Relaxed structures from a DFT study of Ge on C's site at the Frank partial of interstitial type in C (Fd-3m)

They can include metastable forms and reference structures, such as a clean host or a free molecule. Learned potentials proposed many of the starting structures, and made any amorphous part.

The defect in the dipole's cell (C623Ge), relaxed in r2SCAN:
624
Lattice="13.1884 -13.3421 0.0001 13.2961 13.3421 0.0001 0 0 10.0687" pbc="T T T"
C 16.675 -8.154 0.004
C 16.702 -6.628 0.029
C 12.282 -6.463 0.007
C 9.33 -6.067 0.001
C 13.757 -5.964 0.021
C 9.311 -4.503 0.026
C 13.764 -4.427 0.048
C 10.789 -3.916 0.045
C 18.374 2.16 0.045
C 15.314 3.934 0.043
C 12.335 4.427 0.048
C 16.792 4.538 0.023
C 12.346 5.968 0.022
C 16.776 6.096 0
C 13.822 6.473 0.006
C 9.406 6.627 0.03
C 9.434 8.155 0.004
C 18.185 -6.255 0.051
C 18.21 -4.693 0.068
C 19.689 -4.331 0.071
C 15.255 -3.963 0.064
C 19.751 -2.762 0.087
C 15.27 -2.409 0.094
C 10.779 -2.346 0.078
C 7.779 -1.942 0.083
C 16.757 -1.94 0.117
C 12.284 -1.818 0.086
C 12.293 -0.25 0.112
C 13.791 0.257 0.11
C 13.812 1.826 0.084
C 9.317 1.924 0.126
C 10.818 2.391 0.096
C 15.322 2.362 0.074
C 6.369 2.743 0.091
C 10.84 3.956 0.066
C 6.423 4.322 0.071
C 7.898 4.689 0.069
C 7.924 6.251 0.051
C 16.608 -0.355 0.159
C 9.324 0.307 0.191
C 7.849 -0.162 0.294
Ge 18.325 0.278 0.333
C 5.331 -0.9 1.007
C 23.58 -1.253 1.146
C 3.877 -0.72 1.073
C 22.247 -0.708 1.101
C 3.867 0.715 1.094
C 22.23 0.73 1.077
C 20.78 0.916 1.051
C 2.533 1.26 1.144
C 12.997 -12.576 1.158
C 15.849 -10.583 1.205
C 11.587 -10.528 1.191
C 13.008 -10.007 1.205
C 8.637 -8.692 1.22
C 13.014 -8.493 1.233
C 10.092 -8.066 1.232
C 14.475 -8.013 1.248
C 7.136 -6.296 1.242
C 7.116 -4.743 1.245
C 4.12 -3.131 1.19
C 21.956 -3.114 1.227
C 23.45 -2.753 1.207
C 5.549 -2.386 1.182
C 24.912 1.278 1.153
C 20.559 2.413 1.191
C 4.156 3.115 1.224
C 21.988 3.15 1.194
C 18.997 4.783 1.248
C 18.974 6.33 1.243
C 11.633 8.019 1.248
C 16.014 8.085 1.231
C 13.093 8.502 1.233
C 17.472 8.714 1.218
C 13.099 10.017 1.204
C 14.52 10.54 1.19
C 14.491 12.075 1.151
C 13.11 12.586 1.158
C 17.395 -8.727 1.26
C 18.913 -6.854 1.311
C 10.072 -6.535 1.256
C 14.491 -6.492 1.275
C 15.977 -6.06 1.292
C 11.541 -5.964 1.271
C 20.415 -4.943 1.31
C 15.997 -4.511 1.318
C 11.534 -4.418 1.298
C 17.489 -4.093 1.335
C 8.565 -4.033 1.289
C 13.024 -3.899 1.312
C 8.533 -2.416 1.331
C 13.029 -2.343 1.341
C 10.031 -1.831 1.347
C 16.067 1.852 1.339
C 13.068 2.349 1.339
C 17.58 2.504 1.329
C 13.076 3.905 1.312
C 8.619 4.093 1.337
C 17.533 4.086 1.298
C 14.569 4.431 1.297
C 10.108 4.511 1.319
C 5.697 4.935 1.308
C 14.563 5.978 1.27
C 10.131 6.061 1.293
C 11.615 6.496 1.275
C 16.033 6.557 1.255
C 7.198 6.849 1.311
C 8.716 8.726 1.261
C 17.524 -2.497 1.377
C 14.532 -1.85 1.358
C 14.518 -0.269 1.395
C 10.057 -0.233 1.412
C 15.998 0.228 1.412
C 11.551 0.276 1.381
C 11.56 1.849 1.356
C 7.085 2.096 1.421
C 8.582 2.501 1.375
C 19.043 -2.119 1.453
C 7.12 0.436 1.665
C 19.095 -0.522 1.83
C 5.732 -0.065 2.156
C 20.423 0.059 2.219
C 4.636 1.049 2.342
C 13.673 -12.064 2.42
C 3.356 -2.726 2.435
C 3.25 -1.24 2.362
C 21.501 -1.045 2.363
C 1.861 -0.751 2.397
C 24.256 -0.749 2.408
C 1.855 0.757 2.405
C 24.249 0.761 2.4
C 22.86 1.252 2.371
C 22.753 2.74 2.438
C 12.437 12.073 2.421
C 13.713 -10.526 2.457
C 10.867 -10.032 2.456
C 15.155 -10.046 2.47
C 10.838 -8.528 2.484
C 15.193 -8.547 2.501
C 16.675 -8.154 2.521
C 12.286 -7.987 2.498
C 7.869 -6.735 2.5
C 16.703 -6.627 2.546
C 12.283 -6.462 2.524
C 9.329 -6.069 2.519
C 13.76 -5.961 2.539
C 9.311 -4.504 2.544
C 6.379 -4.314 2.491
C 6.321 -2.757 2.478
C 21.254 -2.521 2.486
C 4.864 2.52 2.477
C 19.789 2.788 2.484
C 19.733 4.346 2.494
C 16.791 4.54 2.549
C 21.19 5.071 2.487
C 12.346 5.967 2.539
C 16.775 6.097 2.522
C 13.822 6.473 2.524
C 9.406 6.627 2.547
C 18.24 6.763 2.501
C 13.82 7.998 2.497
C 9.435 8.155 2.522
C 18.216 8.297 2.485
C 15.269 8.543 2.483
C 10.916 8.552 2.502
C 15.241 10.046 2.454
C 10.954 10.052 2.471
C 12.396 10.534 2.458
C 18.185 -6.256 2.568
C 18.212 -4.694 2.586
C 13.768 -4.422 2.566
C 19.693 -4.337 2.594
C 15.264 -3.955 2.582
C 10.788 -3.916 2.563
C 19.751 -2.774 2.621
C 15.282 -2.39 2.614
C 10.778 -2.346 2.596
C 7.779 -1.942 2.6
C 16.785 -1.928 2.644
C 12.283 -1.818 2.604
C 12.291 -0.25 2.634
C 13.787 0.256 2.636
C 13.813 1.826 2.603
C 9.317 1.924 2.643
C 18.341 2.004 2.598
C 10.818 2.391 2.614
C 15.326 2.359 2.593
C 6.369 2.743 2.608
C 15.315 3.933 2.562
C 10.84 3.956 2.583
C 6.423 4.322 2.588
C 12.336 4.427 2.566
C 7.898 4.689 2.586
C 7.924 6.251 2.569
C 16.782 -0.318 2.713
C 9.324 0.307 2.708
C 7.849 -0.162 2.811
C 18.278 0.114 2.874
C 5.331 -0.9 3.524
C 20.79 0.905 3.542
C 3.877 -0.72 3.59
C 22.257 -0.709 3.627
C 3.867 0.715 3.612
C 22.243 0.73 3.605
C 12.999 -12.576 3.676
C 15.849 -10.583 3.722
C 11.588 -10.528 3.708
C 13.009 -10.007 3.722
C 8.637 -8.695 3.737
C 10.092 -8.067 3.749
C 4.12 -3.131 3.707
C 21.957 -3.114 3.746
C 23.452 -2.754 3.726
C 5.549 -2.386 3.699
C 23.585 -1.254 3.67
C 2.533 1.26 3.661
C 24.915 1.278 3.671
C 20.563 2.401 3.702
C 4.156 3.115 3.741
C 21.989 3.147 3.71
C 16.014 8.085 3.749
C 17.472 8.715 3.736
C 13.1 10.017 3.722
C 14.52 10.54 3.707
C 14.492 12.075 3.669
C 13.111 12.586 3.676
C 17.394 -8.727 3.777
C 13.015 -8.493 3.75
C 14.475 -8.013 3.765
C 18.913 -6.855 3.828
C 10.072 -6.535 3.773
C 14.492 -6.491 3.792
C 7.135 -6.299 3.759
C 15.977 -6.06 3.809
C 11.542 -5.964 3.788
C 20.415 -4.945 3.828
C 7.115 -4.745 3.762
C 15.999 -4.511 3.835
C 11.535 -4.417 3.815
C 8.565 -4.034 3.806
C 13.027 -3.897 3.829
C 8.532 -2.417 3.848
C 17.577 2.442 3.845
C 13.077 3.904 3.83
C 17.54 4.063 3.807
C 14.569 4.429 3.815
C 10.108 4.511 3.836
C 18.994 4.772 3.763
C 5.697 4.934 3.826
C 14.563 5.977 3.788
C 10.131 6.06 3.81
C 18.974 6.325 3.759
C 11.615 6.496 3.792
C 16.033 6.557 3.774
C 7.199 6.847 3.829
C 11.633 8.018 3.765
C 13.093 8.502 3.75
C 8.717 8.725 3.78
C 17.489 -4.097 3.853
C 17.525 -2.505 3.894
C 13.033 -2.341 3.857
C 19.025 -2.112 3.948
C 10.031 -1.831 3.864
C 14.541 -1.845 3.873
C 14.545 -0.27 3.897
C 10.056 -0.234 3.93
C 16.047 0.238 3.927
C 11.55 0.275 3.899
C 11.56 1.849 3.874
C 16.077 1.842 3.859
C 7.085 2.096 3.938
C 13.07 2.349 3.857
C 8.582 2.501 3.892
C 8.619 4.092 3.854
C 18.983 -0.427 4.217
C 7.119 0.436 4.182
C 5.731 -0.065 4.673
C 20.38 0.077 4.687
C 13.673 -12.064 4.938
C 3.25 -1.24 4.88
C 21.475 -1.044 4.868
C 1.861 -0.751 4.915
C 24.258 -0.749 4.928
C 1.855 0.757 4.922
C 24.252 0.762 4.919
C 4.636 1.049 4.86
C 22.865 1.253 4.887
C 12.439 12.073 4.941
C 13.713 -10.526 4.975
C 10.868 -10.032 4.973
C 15.156 -10.046 4.987
C 10.838 -8.528 5.001
C 15.192 -8.547 5.018
C 16.675 -8.154 5.038
C 12.287 -7.987 5.014
C 7.869 -6.737 5.016
C 12.284 -6.461 5.041
C 9.329 -6.07 5.035
C 6.379 -4.315 5.008
C 6.321 -2.758 4.995
C 3.355 -2.725 4.952
C 21.247 -2.519 4.998
C 4.863 2.519 4.994
C 22.755 2.74 4.955
C 19.788 2.778 4.995
C 19.73 4.338 5.007
C 21.189 5.068 5.002
C 16.777 6.092 5.035
C 13.822 6.473 5.041
C 18.24 6.76 5.016
C 13.82 7.998 5.014
C 9.435 8.154 5.04
C 18.216 8.295 5.002
C 15.268 8.545 5
C 10.916 8.551 5.019
C 15.241 10.047 4.971
C 10.955 10.051 4.989
C 12.397 10.534 4.976
C 16.702 -6.628 5.063
C 18.185 -6.257 5.085
C 13.76 -5.961 5.056
C 18.211 -4.696 5.102
C 9.311 -4.504 5.061
C 13.769 -4.421 5.082
C 19.688 -4.333 5.105
C 15.265 -3.954 5.099
C 10.789 -3.916 5.079
C 19.74 -2.753 5.128
C 15.284 -2.388 5.129
C 10.779 -2.346 5.112
C 7.778 -1.942 5.117
C 12.286 -1.818 5.12
C 12.297 -0.25 5.146
C 13.803 0.256 5.146
C 13.818 1.825 5.119
C 18.33 1.968 5.115
C 10.818 2.391 5.131
C 15.328 2.356 5.11
C 6.369 2.743 5.125
C 15.317 3.929 5.078
C 10.84 3.956 5.1
C 6.423 4.322 5.105
C 12.335 4.427 5.083
C 16.795 4.528 5.06
C 7.899 4.688 5.103
C 12.346 5.967 5.056
C 7.925 6.249 5.086
C 9.406 6.626 5.064
C 16.787 -1.926 5.159
C 16.777 -0.304 5.226
C 9.323 0.307 5.225
C 9.317 1.924 5.16
C 7.849 -0.162 5.328
C 18.253 0.161 5.343
C 5.331 -0.899 6.041
C 20.78 0.915 6.038
C 3.877 -0.72 6.107
C 22.241 -0.707 6.135
C 3.867 0.715 6.129
C 22.233 0.731 6.112
C 12.999 -12.576 6.194
C 15.849 -10.583 6.239
C 11.588 -10.528 6.225
C 13.009 -10.007 6.239
C 4.12 -3.131 6.224
C 23.449 -2.754 6.241
C 5.549 -2.386 6.216
C 23.576 -1.253 6.182
C 2.533 1.26 6.179
C 24.915 1.278 6.189
C 20.562 2.406 6.215
C 21.989 3.149 6.225
C 13.1 10.017 6.239
C 14.52 10.54 6.225
C 14.492 12.075 6.187
C 13.112 12.586 6.194
C 8.637 -8.694 6.252
C 17.394 -8.727 6.294
C 13.014 -8.493 6.267
C 10.092 -8.066 6.265
C 14.475 -8.013 6.282
C 18.912 -6.856 6.344
C 10.072 -6.535 6.289
C 14.491 -6.492 6.309
C 7.135 -6.299 6.275
C 15.976 -6.061 6.326
C 11.542 -5.964 6.305
C 20.413 -4.947 6.34
C 7.115 -4.745 6.278
C 11.535 -4.417 6.332
C 8.565 -4.034 6.323
C 13.027 -3.897 6.346
C 21.954 -3.114 6.26
C 4.156 3.115 6.258
C 13.077 3.904 6.345
C 17.541 4.062 6.32
C 14.569 4.429 6.33
C 18.994 4.77 6.277
C 5.697 4.934 6.343
C 14.563 5.977 6.303
C 10.131 6.06 6.327
C 18.974 6.325 6.274
C 11.615 6.496 6.31
C 16.033 6.558 6.287
C 7.198 6.846 6.343
C 11.633 8.018 6.283
C 16.014 8.085 6.263
C 13.093 8.502 6.267
C 8.715 8.725 6.295
C 17.472 8.715 6.252
C 15.997 -4.512 6.351
C 17.487 -4.1 6.368
C 17.523 -2.508 6.404
C 8.533 -2.417 6.364
C 13.032 -2.342 6.373
C 19.026 -2.114 6.445
C 10.031 -1.831 6.381
C 14.54 -1.846 6.388
C 14.543 -0.271 6.413
C 10.056 -0.234 6.444
C 16.043 0.236 6.445
C 11.55 0.275 6.413
C 11.56 1.849 6.389
C 16.076 1.841 6.381
C 13.07 2.349 6.373
C 17.577 2.44 6.361
C 8.582 2.501 6.409
C 8.619 4.092 6.371
C 10.108 4.511 6.353
C 7.085 2.096 6.455
C 18.979 -0.431 6.668
C 7.119 0.436 6.699
C 5.732 -0.065 7.191
C 20.372 0.085 7.178
C 3.251 -1.24 7.397
C 21.464 -1.041 7.378
C 1.861 -0.751 7.432
C 24.254 -0.748 7.441
C 1.855 0.757 7.44
C 24.246 0.762 7.434
C 4.636 1.049 7.377
C 22.857 1.253 7.4
C 13.673 -12.064 7.456
C 13.712 -10.526 7.492
C 10.866 -10.032 7.489
C 15.155 -10.046 7.504
C 10.838 -8.528 7.518
C 15.192 -8.548 7.535
C 12.286 -7.987 7.531
C 7.869 -6.735 7.533
C 6.38 -4.314 7.524
C 6.321 -2.757 7.511
C 3.356 -2.726 7.469
C 21.244 -2.522 7.51
C 4.863 2.52 7.511
C 22.752 2.741 7.471
C 19.791 2.785 7.51
C 19.733 4.344 7.523
C 21.19 5.071 7.518
C 16.775 6.097 7.547
C 18.24 6.763 7.531
C 13.821 7.998 7.531
C 18.216 8.296 7.517
C 15.269 8.543 7.517
C 10.916 8.552 7.536
C 15.241 10.046 7.488
C 10.953 10.052 7.505
C 12.396 10.534 7.492
C 12.436 12.073 7.455
C 16.674 -8.155 7.555
C 16.701 -6.63 7.58
C 12.283 -6.462 7.558
C 18.184 -6.259 7.601
C 9.329 -6.069 7.552
C 13.759 -5.962 7.572
C 18.209 -4.7 7.616
C 9.311 -4.504 7.577
C 13.767 -4.423 7.599
C 19.689 -4.341 7.611
C 15.261 -3.958 7.615
C 10.788 -3.917 7.596
C 19.743 -2.782 7.628
C 15.28 -2.394 7.644
C 10.778 -2.347 7.628
C 7.779 -1.942 7.634
C 12.283 -1.819 7.635
C 13.813 1.826 7.635
C 18.337 1.995 7.628
C 10.818 2.391 7.647
C 15.325 2.36 7.627
C 6.369 2.743 7.643
C 15.315 3.933 7.593
C 10.84 3.956 7.617
C 6.423 4.322 7.623
C 12.335 4.427 7.599
C 16.792 4.541 7.569
C 7.898 4.689 7.62
C 12.346 5.967 7.573
C 7.924 6.251 7.602
C 13.822 6.472 7.557
C 9.406 6.627 7.581
C 9.434 8.154 7.556
C 16.782 -1.937 7.672
C 12.291 -0.25 7.659
C 16.771 -0.32 7.737
C 9.324 0.307 7.741
C 13.787 0.255 7.656
C 9.317 1.924 7.677
C 7.849 -0.162 7.845
C 18.261 0.106 7.821
C 5.331 -0.9 8.559
C 3.877 -0.72 8.624
C 22.241 -0.707 8.646
C 3.867 0.715 8.646
C 22.227 0.733 8.627
C 20.771 0.917 8.556
C 12.997 -12.576 8.71
C 11.586 -10.528 8.742
C 4.12 -3.131 8.741
C 5.549 -2.386 8.733
C 23.576 -1.253 8.695
C 2.533 1.26 8.696
C 24.911 1.278 8.705
C 20.563 2.415 8.736
C 21.988 3.151 8.742
C 14.52 10.54 8.741
C 14.491 12.075 8.703
C 13.11 12.586 8.71
C 15.849 -10.583 8.757
C 13.008 -10.008 8.756
C 8.638 -8.691 8.77
C 17.394 -8.727 8.811
C 13.013 -8.494 8.785
C 10.092 -8.066 8.782
C 14.474 -8.014 8.799
C 10.072 -6.535 8.807
C 14.49 -6.494 8.826
C 7.136 -6.296 8.791
C 15.974 -6.063 8.843
C 11.541 -5.965 8.822
C 7.116 -4.743 8.795
C 11.534 -4.418 8.849
C 8.565 -4.033 8.84
C 21.955 -3.115 8.775
C 23.448 -2.753 8.756
C 4.156 3.115 8.776
C 17.534 4.084 8.822
C 14.569 4.431 8.847
C 18.997 4.783 8.791
C 14.563 5.978 8.821
C 10.131 6.061 8.844
C 18.974 6.33 8.79
C 11.615 6.496 8.827
C 16.033 6.557 8.805
C 11.633 8.018 8.799
C 16.014 8.085 8.781
C 13.093 8.502 8.784
C 8.716 8.726 8.811
C 17.472 8.714 8.769
C 13.099 10.017 8.756
C 18.912 -6.854 8.862
C 20.414 -4.943 8.857
C 15.994 -4.517 8.868
C 17.482 -4.104 8.885
C 13.024 -3.899 8.863
C 17.517 -2.524 8.915
C 8.533 -2.416 8.882
C 13.029 -2.344 8.889
C 19.039 -2.154 8.934
C 14.531 -1.851 8.902
C 10.031 -1.831 8.898
C 14.518 -0.269 8.912
C 15.996 0.225 8.944
C 11.551 0.276 8.931
C 11.559 1.849 8.907
C 16.069 1.85 8.895
C 13.068 2.349 8.89
C 8.582 2.501 8.926
C 17.579 2.499 8.859
C 13.076 3.905 8.863
C 8.619 4.093 8.888
C 10.108 4.511 8.87
C 5.697 4.935 8.86
C 7.198 6.848 8.862
C 19.076 -0.626 9.033
C 10.057 -0.233 8.962
C 7.085 2.096 8.973
C 7.12 0.436 9.216
C 5.732 -0.065 9.708
C 20.374 0.013 9.657
C 3.25 -1.24 9.914
C 21.481 -1.05 9.899
C 1.861 -0.751 9.949
C 4.636 1.049 9.894
C 22.853 1.253 9.918
C 13.672 -12.064 9.972
C 13.712 -10.526 10.009
C 10.865 -10.033 10.007
C 15.155 -10.046 10.021
C 10.837 -8.528 10.035
C 12.285 -7.988 10.049
C 6.38 -4.314 10.042
C 6.321 -2.757 10.029
C 3.356 -2.726 9.986
C 21.252 -2.523 10.029
C 24.254 -0.748 9.957
C 1.855 0.757 9.956
C 24.244 0.762 9.951
C 4.863 2.52 10.028
C 22.75 2.741 9.989
C 19.8 2.835 10.028
C 19.748 4.368 10.042
C 21.192 5.08 10.037
C 13.82 7.998 10.049
C 18.216 8.296 10.036
C 15.269 8.543 10.034
C 15.241 10.046 10.006
C 10.953 10.052 10.022
C 12.395 10.535 10.009
C 12.436 12.073 9.972
C 15.192 -8.547 10.052
C 7.872 -6.73 10.051
C 18.24 6.763 10.05
C 10.916 8.552 10.053
